Simulation summary

Be on Si's site in Ag2BeSiSe4 (I-4) was studied in r2SCAN with HSE06 band edges (remark: further charges may be stable), where its number of unpaired electrons per defect of charge 0 equals 0.00, its number of unpaired electrons per defect of charge -1 equals 1 and its number of unpaired electrons per defect of charge -2 equals 0.00.

Sb on Ge's site in pseudowollastonite-type BaGeO3 (C2/c) (site 8f at 0.12 0.46 0.25) was studied in r2SCAN with HSE06 band edges, where its number of unpaired electrons per defect of charge +1 equals 0.00, its number of unpaired electrons per defect of charge 0 equals 1 and its number of unpaired electrons per defect of charge -1 equals 0.00.

Nickel replacing aluminum (Ni_{Al}) in tetragonal BaAl2Te4 (P4/nbm) (direct coordinates 0.75 0.25 0, Wyckoff symbol 2c) was studied in r2SCAN+rVV10 with HSE06 band edges, where its number of unpaired electrons per defect of charge 0 equals 3 and its number of unpaired electrons per defect of charge -1 equals 2.

A hydrogen interstitial (H_{i}) in cubic Mg6SnO8 (Fm-3m) was studied in r2SCAN with HSE06 band edges (remark: further charges may be stable; The perfect crystal gains by a distortion that a defect or a carrier set off in another calculation, so it is probably unstable at 0 K, and these numbers are for the undistorted form), where its number of unpaired electrons per defect of charge +1 equals 0.00 and its number of unpaired electrons per defect of charge 0 equals 1.